Crystal	Theory	Excess volume [Å]	Specific resistance [fΩ m²]
a Σ9(114) grain boundary in Cu with O for its tight atom	r²SCAN	0.450	0.512
(10-13) grain boundary in ruthenium doped interstitially with carbon at position 3	r²SCAN	0.355	0.516
Σ = 7 (123) CSL boundary in molybdenum with one loose-site atom missing per 2-fold cell	r²SCAN	0.595	0.828
Mo Σ9(114) GB + C_i (site 3) + S_Mo (tight site)	r²SCAN	1.07	1.562
Cu Σ5(100) twist GB + S_Cu (tight site)	r²SCAN	0.746	0.622
a (10-11) grain boundary in Ru with O in hole 1 and C for its roomy atom and S for its tight atom	r²SCAN	2.80	1.980
(11-23) grain boundary in Ru with vacancies at both the loose site and the tight site	r²SCAN	0.754	0.783